Simulation summary

formula & system & method & remark & ⁶⁷Zn NQCC (C_Q) [MHz] & η (EFG) \\
\hline
amorphous InGaZnO4 & Zn atom (bonded to 5 O and 1 H; to 5 O without the defect; 1.84 Å from the defect) at an O vacancy holding two H (charge 0; as two H on metals; the missing O was bonded to 1 In and 2 Ga; nearest metals Ga at 2.0 Å, Ga at 2.0 Å, In at 2.4 Å, Zn at 2.9 Å and Zn at 3.0 Å) & r2SCAN & such values missed their lab check; a learned potential made the glass & -15.2 & 0.28 \\